Relaxed structures from a DFT study of these cases:
- MoOCl4 adsorbed on hydroxylated wurtzite ZnO(0001), with 5.6 bridging OH per nm²
- the reaction MoOCl4 → MoOCl3* + Cl* (with one of the surface's O pulled off it and onto the Mo) on hydroxylated wurtzite ZnO(0001), with 5.6 bridging OH per nm²

They can include metastable forms and reference structures, such as a clean host or a free molecule. Learned potentials proposed many of the starting structures, and made any amorphous part.

A slab (Cl4H12MoO55Zn48), relaxed in r2SCAN+rVV10 with the first 54 atoms held:
120
Lattice="11.174 0 0 -5.587 9.677 0 0 0 30" pbc="T T F"
H 0.863 1.576 6
H 6.45 1.576 6
H 0.863 4.802 6
H 6.45 4.802 6
H 0.863 8.027 6
H 6.45 8.027 6
O 0.86 1.577 6.964
O 6.447 1.577 6.964
O 3.672 3.197 6.997
O 9.259 3.197 6.997
O 0.86 4.803 6.964
O 6.447 4.803 6.964
O -1.915 6.423 6.997
O 3.672 6.423 6.997
O 0.86 8.028 6.964
O 6.447 8.029 6.964
O -1.915 9.648 6.997
O 3.672 9.648 6.997
Zn 4.475 1.585 7.592
Zn 10.062 1.585 7.592
Zn 1.898 3.19 7.626
Zn 7.486 3.19 7.626
Zn -1.112 4.81 7.592
Zn 4.475 4.81 7.592
Zn -3.688 6.416 7.626
Zn 1.898 6.416 7.626
Zn -1.112 8.036 7.592
Zn 4.475 8.036 7.592
Zn -3.688 9.642 7.626
Zn 1.898 9.642 7.626
O 4.606 1.587 9.586
O 10.193 1.587 9.586
O 1.752 3.179 9.559
O 7.339 3.179 9.559
O -0.981 4.812 9.586
O 4.606 4.812 9.586
O 1.752 6.405 9.559
O 7.339 6.405 9.559
O -0.981 8.038 9.586
O 4.606 8.038 9.586
O -3.836 9.63 9.559
O 1.752 9.63 9.559
Zn 3.638 3.2 10.166
Zn 9.225 3.2 10.166
Zn -1.949 6.425 10.166
Zn 3.638 6.425 10.166
Zn -1.949 9.651 10.166
Zn 3.638 9.651 10.166
Zn 0.864 1.565 10.272
Zn 6.451 1.565 10.272
Zn 0.864 4.791 10.272
Zn 6.451 4.79 10.272
Zn 0.864 8.016 10.272
Zn 6.451 8.016 10.272
O 3.584 3.156 12.132
O 9.179 3.193 12.118
O 3.595 6.389 12.13
O -1.983 6.455 12.142
O 3.595 9.607 12.13
O -1.956 9.658 12.149
O 0.837 1.59 12.201
O 6.485 1.576 12.248
O 0.875 4.811 12.211
O 6.475 4.841 12.23
O 0.885 7.998 12.233
O 6.458 8.039 12.23
Zn 10.112 1.565 12.707
Zn -1.031 4.812 12.686
Zn 4.551 4.773 12.69
Zn 4.545 7.996 12.722
Zn 1.785 0.004 12.849
Zn 4.581 1.593 12.767
Zn -1.005 8.044 12.771
Zn 1.752 3.191 12.911
Zn 7.381 3.222 12.906
Zn 7.392 6.45 12.935
Zn 1.791 9.605 12.929
Zn 1.795 6.388 12.965
O 10.013 1.52 14.628
O 4.563 4.658 14.611
O -1.1 4.802 14.596
O 4.639 1.604 14.739
O 4.541 7.908 14.669
O -0.994 8.096 14.729
O 1.778 0.075 14.817
O 1.699 3.16 14.867
O 7.375 3.306 14.909
O 1.795 9.557 14.924
O 1.85 6.32 14.951
O -3.771 6.541 14.976
Zn 3.651 0.01 15.291
Zn 3.581 3.131 15.34
Zn 9.288 3.187 15.349
Zn 6.487 1.577 15.403
Zn 6.336 4.907 15.437
Zn 3.748 6.273 15.38
Zn -1.841 6.43 15.377
Zn 6.344 8.175 15.403
Zn 3.703 9.548 15.367
Zn 0.613 1.587 15.561
Zn 0.65 4.729 15.607
Zn 0.786 7.872 15.609
O -0.336 3.108 16.682
O -0.307 6.24 16.672
O 5.35 9.528 16.652
O 5.11 5.752 16.855
O 3.981 0.226 17.227
O 3.551 3.633 17.291
H 4.204 4.371 17.398
O 0.73 8.677 17.506
H -0.442 3.113 17.638
H -0.395 6.347 17.626
H 5.398 6.292 17.598
H 5.305 9.53 17.613
Cl 6.587 1.942 17.656
H 3.7 2.981 18.016
Mo -0.423 9.538 18.474
Cl -1.605 7.771 19.355
Cl 4.001 1.692 19.671
Cl 1.003 9.633 20.337

A slab (Cl4H12MoO55Zn48), relaxed in r2SCAN+rVV10 with the first 54 atoms held:
120
Lattice="11.174 0 0 -5.587 9.677 0 0 0 30" pbc="T T F"
H 0.863 1.576 6
H 6.45 1.576 6
H 0.863 4.802 6
H 6.45 4.802 6
H 0.863 8.027 6
H 6.45 8.027 6
O 0.86 1.577 6.964
O 6.447 1.577 6.964
O 3.672 3.197 6.997
O 9.259 3.197 6.997
O 0.86 4.803 6.964
O 6.447 4.803 6.964
O -1.915 6.423 6.997
O 3.672 6.423 6.997
O 0.86 8.028 6.964
O 6.447 8.029 6.964
O -1.915 9.648 6.997
O 3.672 9.648 6.997
Zn 4.475 1.585 7.592
Zn 10.062 1.585 7.592
Zn 1.898 3.19 7.626
Zn 7.486 3.19 7.626
Zn -1.112 4.81 7.592
Zn 4.475 4.81 7.592
Zn -3.688 6.416 7.626
Zn 1.898 6.416 7.626
Zn -1.112 8.036 7.592
Zn 4.475 8.036 7.592
Zn -3.688 9.642 7.626
Zn 1.898 9.642 7.626
O 4.606 1.587 9.586
O 10.193 1.587 9.586
O 1.752 3.179 9.559
O 7.339 3.179 9.559
O -0.981 4.812 9.586
O 4.606 4.812 9.586
O 1.752 6.405 9.559
O 7.339 6.405 9.559
O -0.981 8.038 9.586
O 4.606 8.038 9.586
O -3.836 9.63 9.559
O 1.752 9.63 9.559
Zn 3.638 3.2 10.166
Zn 9.225 3.2 10.166
Zn -1.949 6.425 10.166
Zn 3.638 6.425 10.166
Zn -1.949 9.651 10.166
Zn 3.638 9.651 10.166
Zn 0.864 1.565 10.272
Zn 6.451 1.565 10.272
Zn 0.864 4.791 10.272
Zn 6.451 4.79 10.272
Zn 0.864 8.016 10.272
Zn 6.451 8.016 10.272
O 3.617 3.215 12.129
O 9.214 3.156 12.131
O -1.995 6.424 12.139
O -1.983 9.664 12.111
O 0.898 1.618 12.213
O 6.455 1.562 12.213
O 0.87 4.811 12.21
O 6.481 4.765 12.243
O 3.583 6.439 12.155
O 0.833 8.032 12.216
O 6.463 7.999 12.247
O 3.613 9.635 12.15
Zn 4.551 1.588 12.736
Zn -1.033 4.797 12.694
Zn 4.561 4.822 12.711
Zn 10.184 1.56 12.753
Zn 4.559 8.033 12.762
Zn -1.064 8.057 12.756
Zn 7.409 3.129 12.907
Zn 1.81 3.229 12.93
Zn 1.734 6.43 12.913
Zn 7.383 6.377 12.924
Zn 1.769 9.626 12.904
Zn -3.79 9.668 12.865
O -1.095 4.785 14.614
O 10.257 1.487 14.699
O 4.525 1.623 14.657
O 4.586 4.905 14.661
O -1.19 8.098 14.682
O 1.759 0.008 14.812
O 4.591 8.015 14.754
O 7.48 3.047 14.901
O 1.871 3.35 14.9
O 1.682 6.472 14.896
O 1.775 9.6 14.864
O 7.354 6.31 14.989
Zn 3.563 6.431 15.231
Zn -1.869 6.407 15.346
Zn 6.468 8.048 15.3
Zn 3.651 9.638 15.312
Zn -1.796 3.118 15.362
Zn 3.757 3.252 15.393
Zn 6.387 4.616 15.395
Zn 3.647 0.072 15.5
Zn 6.289 1.517 15.575
Zn 0.879 1.732 15.559
Zn 0.649 4.848 15.593
Zn 0.602 8.07 15.586
O -0.252 3.241 16.673
O 5.41 3.304 16.665
O -0.319 6.43 16.71
O -0.176 9.67 16.709
O 3.946 6.397 17.31
O 6.243 8.111 17.345
Cl 2.311 1.179 17.449
H 4.771 6.908 17.428
H -0.291 3.078 17.621
H 5.3 3.401 17.615
H 5.288 0.034 17.662
Cl 9.488 0.185 17.665
H -0.48 6.412 17.658
H 3.313 6.842 17.887
Mo -5.112 8.957 18.875
O 5.067 7.941 19.751
Cl -3.115 8.461 19.854
Cl 0.185 1.304 19.973

A slab (Cl4H12MoO55Zn48), relaxed in r2SCAN+rVV10 with the first 54 atoms held:
120
Lattice="11.174 0 0 -5.587 9.677 0 0 0 30" pbc="T T F"
H 0.863 1.576 6
H 6.45 1.576 6
H 0.863 4.802 6
H 6.45 4.802 6
H 0.863 8.027 6
H 6.45 8.027 6
O 0.86 1.577 6.964
O 6.447 1.577 6.964
O 3.672 3.197 6.997
O 9.259 3.197 6.997
O 0.86 4.803 6.964
O 6.447 4.803 6.964
O -1.915 6.423 6.997
O 3.672 6.423 6.997
O 0.86 8.028 6.964
O 6.447 8.029 6.964
O -1.915 9.648 6.997
O 3.672 9.648 6.997
Zn 4.475 1.585 7.592
Zn 10.062 1.585 7.592
Zn 1.898 3.19 7.626
Zn 7.486 3.19 7.626
Zn -1.112 4.81 7.592
Zn 4.475 4.81 7.592
Zn -3.688 6.416 7.626
Zn 1.898 6.416 7.626
Zn -1.112 8.036 7.592
Zn 4.475 8.036 7.592
Zn -3.688 9.642 7.626
Zn 1.898 9.642 7.626
O 4.606 1.587 9.586
O 10.193 1.587 9.586
O 1.752 3.179 9.559
O 7.339 3.179 9.559
O -0.981 4.812 9.586
O 4.606 4.812 9.586
O 1.752 6.405 9.559
O 7.339 6.405 9.559
O -0.981 8.038 9.586
O 4.606 8.038 9.586
O -3.836 9.63 9.559
O 1.752 9.63 9.559
Zn 3.638 3.2 10.166
Zn 9.225 3.2 10.166
Zn -1.949 6.425 10.166
Zn 3.638 6.425 10.166
Zn -1.949 9.651 10.166
Zn 3.638 9.651 10.166
Zn 0.864 1.565 10.272
Zn 6.451 1.565 10.272
Zn 0.864 4.791 10.272
Zn 6.451 4.79 10.272
Zn 0.864 8.016 10.272
Zn 6.451 8.016 10.272
O 3.598 3.167 12.116
O 9.223 3.226 12.144
O -1.994 6.444 12.143
O 3.582 6.414 12.132
O -1.988 9.612 12.14
O 3.595 9.671 12.14
O 0.871 1.563 12.205
O 6.491 1.594 12.231
O 6.45 4.78 12.199
O 6.421 8.027 12.195
O 0.873 4.782 12.253
O 0.905 8.027 12.264
Zn 4.567 1.562 12.669
Zn 4.547 4.792 12.688
Zn 4.535 8.039 12.731
Zn 10.158 1.594 12.752
Zn -1.036 4.847 12.761
Zn -1.007 8.027 12.751
Zn 1.798 3.137 12.919
Zn 7.41 3.223 12.918
Zn 1.794 6.383 12.944
Zn 7.32 6.417 12.868
Zn -3.84 9.62 12.911
Zn 1.803 9.668 12.945
O 4.595 1.495 14.602
O 4.49 4.748 14.603
O 4.444 8.033 14.648
O 10.165 1.635 14.681
O -1.045 4.986 14.729
O -0.942 8.019 14.733
O 7.244 6.392 14.804
O 1.855 3.078 14.898
O 7.481 3.287 14.902
O -3.836 9.573 14.855
O 7.375 0.059 14.995
O 1.775 6.319 15.003
Zn -1.957 9.616 15.219
Zn 3.748 3.107 15.338
Zn 3.725 6.374 15.344
Zn -2.079 6.536 15.295
Zn 9.324 0.013 15.386
Zn 6.365 1.73 15.422
Zn -1.802 3.27 15.367
Zn 0.776 4.636 15.408
Zn 0.869 8.04 15.429
Zn 6.243 4.82 15.561
Zn 0.753 1.493 15.718
Zn 6.243 8.004 15.667
O 5.389 3.124 16.614
O -0.216 3.339 16.695
O 5.245 6.342 16.691
O 5.257 9.603 16.719
O 4.531 0.182 17.111
O 2.137 1.204 17.405
Cl -2.894 7.604 17.38
O 1.048 7.906 17.464
H 5.266 3.02 17.566
H -0.273 3.408 17.653
H 5.214 6.365 17.651
H 5.27 9.606 17.682
H 1.393 7.1 17.86
H 0.405 8.273 18.127
Mo 3.327 0.395 18.36
Cl 4.043 2.26 19.485
Cl -0.753 8.702 19.789
Cl -3.954 9.35 19.852

A slab (Cl4H12MoO55Zn48), relaxed in r2SCAN+rVV10 with the first 54 atoms held:
120
Lattice="11.174 0 0 -5.587 9.677 0 0 0 30" pbc="T T F"
H 0.863 1.576 6
H 6.45 1.576 6
H 0.863 4.802 6
H 6.45 4.802 6
H 0.863 8.027 6
H 6.45 8.027 6
O 0.86 1.577 6.964
O 6.447 1.577 6.964
O 3.672 3.197 6.997
O 9.259 3.197 6.997
O 0.86 4.803 6.964
O 6.447 4.803 6.964
O -1.915 6.423 6.997
O 3.672 6.423 6.997
O 0.86 8.028 6.964
O 6.447 8.029 6.964
O -1.915 9.648 6.997
O 3.672 9.648 6.997
Zn 4.475 1.585 7.592
Zn 10.062 1.585 7.592
Zn 1.898 3.19 7.626
Zn 7.486 3.19 7.626
Zn -1.112 4.81 7.592
Zn 4.475 4.81 7.592
Zn -3.688 6.416 7.626
Zn 1.898 6.416 7.626
Zn -1.112 8.036 7.592
Zn 4.475 8.036 7.592
Zn -3.688 9.642 7.626
Zn 1.898 9.642 7.626
O 4.606 1.587 9.586
O 10.193 1.587 9.586
O 1.752 3.179 9.559
O 7.339 3.179 9.559
O -0.981 4.812 9.586
O 4.606 4.812 9.586
O 1.752 6.405 9.559
O 7.339 6.405 9.559
O -0.981 8.038 9.586
O 4.606 8.038 9.586
O -3.836 9.63 9.559
O 1.752 9.63 9.559
Zn 3.638 3.2 10.166
Zn 9.225 3.2 10.166
Zn -1.949 6.425 10.166
Zn 3.638 6.425 10.166
Zn -1.949 9.651 10.166
Zn 3.638 9.651 10.166
Zn 0.864 1.565 10.272
Zn 6.451 1.565 10.272
Zn 0.864 4.791 10.272
Zn 6.451 4.79 10.272
Zn 0.864 8.016 10.272
Zn 6.451 8.016 10.272
O 9.21 0.003 12.132
O 3.602 3.171 12.116
O 9.196 3.207 12.141
O 3.594 6.423 12.131
O -1.973 9.615 12.133
O 0.891 1.53 12.22
O 6.456 1.59 12.212
O 6.425 4.803 12.21
O -1.997 6.393 12.151
O 6.46 8.017 12.213
O 0.886 8.066 12.24
O 0.882 4.814 12.254
Zn 4.554 1.565 12.723
Zn 4.529 4.79 12.733
Zn -1.031 8.005 12.721
Zn 4.558 8.044 12.701
Zn 10.169 1.609 12.75
Zn -1.031 4.799 12.774
Zn 7.406 0.02 12.908
Zn 1.797 3.148 12.877
Zn 7.36 3.208 12.902
Zn 7.334 6.399 12.919
Zn 1.796 6.453 12.908
Zn -3.779 9.597 12.936
O 4.526 1.517 14.649
O 4.499 8.062 14.622
O -0.954 1.69 14.69
O 4.401 4.762 14.654
O -1.005 7.915 14.674
O 1.776 3.101 14.849
O -0.987 4.804 14.756
O 7.465 0.107 14.907
O 7.341 3.243 14.852
O 7.289 6.37 14.891
O -3.718 9.499 14.919
O 1.77 6.529 14.952
Zn 0.878 4.782 15.273
Zn -2.002 6.383 15.293
Zn 3.707 6.438 15.35
Zn 9.369 0.049 15.355
Zn 3.678 3.104 15.434
Zn 9.209 3.2 15.394
Zn 0.801 8.205 15.392
Zn -1.829 9.567 15.383
Zn 0.835 1.425 15.53
Zn 6.293 1.652 15.555
Zn 6.193 4.782 15.58
Zn 6.243 7.976 15.603
O 5.358 3.164 16.685
O 5.259 6.408 16.695
O -0.211 9.487 16.684
O 5.343 9.64 16.667
O 1.245 4.667 17.245
O -1.891 6.24 17.366
H 10.868 0.13 17.613
Cl 2.304 1.931 17.627
H 5.256 3.156 17.641
H -1.88 5.281 17.608
H 5.139 6.386 17.649
H -0.264 9.5 17.644
Cl -1.752 3.188 17.667
H -1.155 6.622 17.861
Mo 1.505 4.018 18.833
O 3.066 4.418 19.278
Cl 0.29 5.67 19.906
Cl 0.639 2.437 20.275

A slab (Cl4H12MoO55Zn48), relaxed in r2SCAN+rVV10 with the first 54 atoms held:
120
Lattice="11.174 0 0 -5.587 9.677 0 0 0 30" pbc="T T F"
H 0.863 1.576 6
H 6.45 1.576 6
H 0.863 4.802 6
H 6.45 4.802 6
H 0.863 8.027 6
H 6.45 8.027 6
O 0.86 1.577 6.964
O 6.447 1.577 6.964
O 3.672 3.197 6.997
O 9.259 3.197 6.997
O 0.86 4.803 6.964
O 6.447 4.803 6.964
O -1.915 6.423 6.997
O 3.672 6.423 6.997
O 0.86 8.028 6.964
O 6.447 8.029 6.964
O -1.915 9.648 6.997
O 3.672 9.648 6.997
Zn 4.475 1.585 7.592
Zn 10.062 1.585 7.592
Zn 1.898 3.19 7.626
Zn 7.486 3.19 7.626
Zn -1.112 4.81 7.592
Zn 4.475 4.81 7.592
Zn -3.688 6.416 7.626
Zn 1.898 6.416 7.626
Zn -1.112 8.036 7.592
Zn 4.475 8.036 7.592
Zn -3.688 9.642 7.626
Zn 1.898 9.642 7.626
O 4.606 1.587 9.586
O 10.193 1.587 9.586
O 1.752 3.179 9.559
O 7.339 3.179 9.559
O -0.981 4.812 9.586
O 4.606 4.812 9.586
O 1.752 6.405 9.559
O 7.339 6.405 9.559
O -0.981 8.038 9.586
O 4.606 8.038 9.586
O -3.836 9.63 9.559
O 1.752 9.63 9.559
Zn 3.638 3.2 10.166
Zn 9.225 3.2 10.166
Zn -1.949 6.425 10.166
Zn 3.638 6.425 10.166
Zn -1.949 9.651 10.166
Zn 3.638 9.651 10.166
Zn 0.864 1.565 10.272
Zn 6.451 1.565 10.272
Zn 0.864 4.791 10.272
Zn 6.451 4.79 10.272
Zn 0.864 8.016 10.272
Zn 6.451 8.016 10.272
O 3.59 3.196 12.116
O 9.175 3.165 12.144
O -1.986 6.384 12.133
O 3.625 6.459 12.13
O -2.002 9.619 12.123
O 6.434 1.576 12.208
O 0.883 4.837 12.233
O 6.471 4.805 12.213
O 0.866 8.04 12.211
O 6.477 8 12.234
O 3.606 9.655 12.157
O 0.888 1.577 12.251
Zn 4.53 1.567 12.698
Zn -1.033 4.777 12.717
Zn 4.561 4.813 12.674
Zn -1.039 8.009 12.705
Zn 10.155 1.583 12.764
Zn 4.584 8.054 12.766
Zn 1.794 3.22 12.902
Zn 7.335 3.18 12.915
Zn 1.817 6.464 12.899
Zn -3.797 9.608 12.933
Zn 1.76 9.655 12.908
Zn 7.388 6.389 12.961
O 4.424 1.541 14.614
O 4.507 4.801 14.583
O -1.07 7.956 14.629
O 10.2 1.595 14.741
O -1.008 4.676 14.664
O 4.615 8.115 14.723
O 7.313 0.001 14.879
O 7.283 3.145 14.884
O 1.785 3.305 14.915
O 1.878 6.546 14.889
O -3.806 9.578 14.936
O 7.446 6.322 14.954
Zn 9.158 3.144 15.314
Zn 3.707 3.199 15.334
Zn 3.77 6.44 15.346
Zn 3.611 9.672 15.281
Zn 0.877 1.587 15.393
Zn 0.801 4.963 15.379
Zn -1.828 6.32 15.366
Zn -1.892 9.573 15.358
Zn 6.182 1.55 15.579
Zn 6.238 4.731 15.595
Zn 6.382 7.884 15.608
Zn 0.681 8.064 15.575
O 5.253 3.117 16.686
O 5.295 6.247 16.658
O -0.187 6.297 16.654
O -0.311 9.581 16.683
O 9.529 0.184 17.231
O -1.879 3.433 17.347
O -4.88 8.685 17.528
H 5.12 3.113 17.639
H -0.934 3.331 17.572
H -0.261 6.211 17.609
H 5.187 6.333 17.612
H -0.409 9.581 17.639
Cl 0.881 1.995 17.674
H 8.903 2.788 17.978
Mo 5.096 9.481 18.494
Cl 3.997 7.664 19.349
Cl 9.381 1.522 19.733
Cl 0.947 0.019 20.336

A slab (Cl4H12MoO55Zn48), relaxed in r2SCAN+rVV10 with the first 54 atoms held:
120
Lattice="11.174 0 0 -5.587 9.677 0 0 0 30" pbc="T T F"
H 0.863 1.576 6
H 6.45 1.576 6
H 0.863 4.802 6
H 6.45 4.802 6
H 0.863 8.027 6
H 6.45 8.027 6
O 0.86 1.577 6.964
O 6.447 1.577 6.964
O 3.672 3.197 6.997
O 9.259 3.197 6.997
O 0.86 4.803 6.964
O 6.447 4.803 6.964
O -1.915 6.423 6.997
O 3.672 6.423 6.997
O 0.86 8.028 6.964
O 6.447 8.029 6.964
O -1.915 9.648 6.997
O 3.672 9.648 6.997
Zn 4.475 1.585 7.592
Zn 10.062 1.585 7.592
Zn 1.898 3.19 7.626
Zn 7.486 3.19 7.626
Zn -1.112 4.81 7.592
Zn 4.475 4.81 7.592
Zn -3.688 6.416 7.626
Zn 1.898 6.416 7.626
Zn -1.112 8.036 7.592
Zn 4.475 8.036 7.592
Zn -3.688 9.642 7.626
Zn 1.898 9.642 7.626
O 4.606 1.587 9.586
O 10.193 1.587 9.586
O 1.752 3.179 9.559
O 7.339 3.179 9.559
O -0.981 4.812 9.586
O 4.606 4.812 9.586
O 1.752 6.405 9.559
O 7.339 6.405 9.559
O -0.981 8.038 9.586
O 4.606 8.038 9.586
O -3.836 9.63 9.559
O 1.752 9.63 9.559
Zn 3.638 3.2 10.166
Zn 9.225 3.2 10.166
Zn -1.949 6.425 10.166
Zn 3.638 6.425 10.166
Zn -1.949 9.651 10.166
Zn 3.638 9.651 10.166
Zn 0.864 1.565 10.272
Zn 6.451 1.565 10.272
Zn 0.864 4.791 10.272
Zn 6.451 4.79 10.272
Zn 0.864 8.016 10.272
Zn 6.451 8.016 10.272
O 3.625 3.206 12.13
O 9.213 3.152 12.125
O -1.998 6.384 12.148
O 3.575 6.452 12.134
O 3.626 9.622 12.147
O -1.968 9.674 12.139
O 0.877 1.603 12.236
O 6.461 1.568 12.198
O 0.849 4.799 12.218
O 6.478 4.812 12.225
O 0.832 7.999 12.196
O 6.484 8.036 12.265
Zn 4.557 4.842 12.677
Zn -1.058 8.021 12.713
Zn 4.581 1.604 12.758
Zn 10.15 1.563 12.779
Zn -1.043 4.766 12.773
Zn 4.571 8.014 12.769
Zn 1.763 9.607 12.827
Zn 1.811 0.009 12.905
Zn 1.809 3.227 12.908
Zn 7.397 3.167 12.875
Zn 1.745 6.411 12.923
Zn 7.382 6.405 12.953
O 4.572 4.95 14.601
O -1.165 8.016 14.636
O 10.168 1.449 14.739
O 4.633 1.663 14.706
O -1.12 4.684 14.706
O 7.389 3.13 14.818
O 4.615 7.989 14.753
O 1.726 9.523 14.767
O 1.85 0.091 14.92
O 1.906 3.292 14.877
O 1.691 6.419 14.884
O 7.35 6.401 15.029
Zn 3.802 3.296 15.316
Zn 3.567 6.446 15.349
Zn 3.583 9.572 15.259
Zn 3.777 0.03 15.356
Zn 6.362 4.688 15.372
Zn -1.868 6.355 15.371
Zn 6.448 8.118 15.4
Zn 6.457 1.461 15.539
Zn 0.821 1.726 15.478
Zn 9.286 3.057 15.54
Zn 0.679 4.806 15.623
Zn 0.622 8 15.576
O -0.036 3.125 16.703
O -0.313 6.4 16.712
O -0.236 9.636 16.672
O 5.18 3.819 16.835
O 3.165 8.722 17.124
H 4.289 5.002 17.305
O 3.63 5.772 17.276
Cl 8.079 1.999 17.441
H 5.576 3.249 17.504
Cl -5.145 9.139 17.559
H -0.245 9.623 17.634
H -0.119 2.991 17.653
H -0.414 6.404 17.668
H 3.802 6.349 18.035
Mo 3.628 9.121 18.742
O 4.086 7.658 19.43
Cl 1.601 9.345 19.768
Cl 10.275 1.137 19.895

A slab (H12O54Zn48), relaxed in r2SCAN+rVV10 with the first 54 atoms held:
114
Lattice="11.174 0 0 -5.587 9.677 0 0 0 30" pbc="T T F"
H 0.863 1.576 6
H 6.45 1.576 6
H 0.863 4.802 6
H 6.45 4.802 6
H 0.863 8.027 6
H 6.45 8.027 6
O 0.86 1.577 6.964
O 6.447 1.577 6.964
O 3.672 3.197 6.997
O 9.259 3.197 6.997
O 0.86 4.803 6.964
O 6.447 4.803 6.964
O -1.915 6.423 6.997
O 3.672 6.423 6.997
O 0.86 8.028 6.964
O 6.447 8.029 6.964
O -1.915 9.648 6.997
O 3.672 9.648 6.997
Zn 4.475 1.585 7.592
Zn 10.062 1.585 7.592
Zn 1.898 3.19 7.626
Zn 7.486 3.19 7.626
Zn -1.112 4.81 7.592
Zn 4.475 4.81 7.592
Zn -3.688 6.416 7.626
Zn 1.898 6.416 7.626
Zn -1.112 8.036 7.592
Zn 4.475 8.036 7.592
Zn -3.688 9.642 7.626
Zn 1.898 9.642 7.626
O 4.606 1.587 9.586
O 10.193 1.587 9.586
O 1.752 3.179 9.559
O 7.339 3.179 9.559
O -0.981 4.812 9.586
O 4.606 4.812 9.586
O 1.752 6.405 9.559
O 7.339 6.405 9.559
O -0.981 8.038 9.586
O 4.606 8.038 9.586
O -3.836 9.63 9.559
O 1.752 9.63 9.559
Zn 3.638 3.2 10.166
Zn 9.225 3.2 10.166
Zn -1.949 6.425 10.166
Zn 3.638 6.425 10.166
Zn -1.949 9.651 10.166
Zn 3.638 9.651 10.166
Zn 0.864 1.565 10.272
Zn 6.451 1.565 10.272
Zn 0.864 4.791 10.272
Zn 6.451 4.79 10.272
Zn 0.864 8.016 10.272
Zn 6.451 8.016 10.272
O 3.572 3.179 12.11
O 9.156 3.184 12.137
O -2 6.413 12.127
O 3.584 6.404 12.126
O -1.986 9.633 12.111
O 3.585 9.624 12.139
O 0.868 1.6 12.223
O 6.491 1.578 12.227
O 0.88 4.812 12.231
O 6.479 4.806 12.241
O 0.9 8.028 12.23
O 6.462 8.045 12.241
Zn 4.569 1.583 12.66
Zn 10.129 1.571 12.689
Zn -1.033 4.792 12.685
Zn 4.547 4.784 12.67
Zn -1.013 8.025 12.675
Zn 4.539 8.008 12.706
Zn 1.801 0.004 12.895
Zn 7.375 6.43 12.925
Zn 1.785 3.204 12.959
Zn 7.358 3.184 12.984
Zn 1.787 6.415 12.973
Zn 1.777 9.643 12.98
O 4.542 1.549 14.561
O 10.093 1.536 14.622
O 4.528 4.714 14.581
O -1.089 4.773 14.613
O -1.042 8.002 14.596
O 4.538 7.937 14.654
O 1.833 0.051 14.894
O 1.782 3.208 14.951
O 7.342 3.216 15.026
O 1.812 6.404 14.974
O 7.376 6.495 14.97
O 1.801 9.641 14.984
Zn 9.276 3.157 15.334
Zn -1.863 6.406 15.313
Zn -1.842 9.631 15.292
Zn 3.711 9.581 15.322
Zn 3.693 3.122 15.376
Zn 6.281 4.862 15.449
Zn 3.723 6.303 15.382
Zn 6.339 8.153 15.372
Zn 0.672 1.61 15.548
Zn 6.202 1.573 15.638
Zn 0.663 4.798 15.568
Zn 0.687 8.011 15.586
O -0.325 3.141 16.698
O -0.308 6.372 16.691
O 5.344 9.535 16.668
O -0.319 9.567 16.683
O 5.09 5.835 16.837
O 4.966 2.793 16.865
H 5.138 3.585 17.387
H 5.384 6.465 17.5
H 5.119 0.092 17.61
H -0.422 6.384 17.645
H 5.271 9.521 17.627
H -0.429 3.122 17.652
